MgCdZn₂S₄ (P3m1), ε_biax = -2% in the (0001) plane by PBEsol → static k value 8.5
WMoS₄, two-dimensional structure, under an in-plane biaxial strain of -0.75% by HSE06@PBE → calculated band gap 2.36 eV
In₅AlP₆ (Cm), -1.5% uniaxial strain parallel to [001] by PBEsol → harmonic mean of the directional hole effective masses 0.194 m_0, elastic strain energy 1.023 meV per atom, uniaxial stress (tension positive) -0.868 GPa
alpha-Cr by PBE → B_0 264 GPa; vs experiment: bulk modulus 160 GPa (298 K)
Pb₂Mn₂PAs (P4mm), in the Na₂Mn₂PAs lattice by PBE → mean nearest-neighbour distance 2.562 Å, average Pb-site bond length (13 nearest neighbors) 3.292 Å
LiScFe₂O₄ (P4/mmm) by PET-OMat-S (machine-learned potential) → mean atomic volume 11.3 Å3/atom
Fe4GaAlB4 (Cmmm), no spin by SCAN → electronic DOS in a window of about ±0.2 eV centered on the Fermi energy 0.690 states/eV per atom
B₄P₂AsSb (Pmm2), +1% uniaxial strain parallel to [001] by GFN1-xTB (tight binding) → minimum optical phonon frequency ω_min at the Γ point (imaginary modes negative) 114.5 cm^-1
TaWMoP3 (R3) by PBE → electronic DOS in a window of about ±0.2 eV centered on the Fermi energy 0.484 states/eV per atom
Pb₄Te₃Se (Pm3̄m), -2% uniaxial strain parallel to [110] by LDA → mean atomic volume 30.6 Å3/atom
GeSc₄Te₇ (P3̄m1), ε_biax = -1.6% in the (0001) plane by vdW-DF-cx → elastic strain energy 3.707 meV per atom, mean biaxial stress (tension positive) -1.460 GPa
Ru₂Cl₅Br (Amm2), ε_biax = -1.5% in the (001) plane by PBE+D3(BJ) → longest Br bond length in the first coordination shell 2.481 Å, out-of-plane strain normal to (001) 0.942 %
HfZrCl₈ (P2) by GLLB-SC (remark: doubtful) → harmonic mean of the directional hole effective masses 2.073 m_0
NbO₂ (Fm3̄m) by PBE (remark: doubtful: it includes the strain energy of another functional's geometry) → energy relative to the rutile phase 231.3 meV per atom
TiSi (Cmmm) by LDA → mean atomic volume 13.8 Å3/atom
Cu4In3GaO8 (P2/m), +3% uniaxial strain along [100] by r2SCAN → electron effective mass 0.49 m_0